[rigid-ion Morse (force field)] Si₂GeO₆ [No. 5], (010)-plane biaxial strain: +0.8%: volume = 14.0 Å³/atom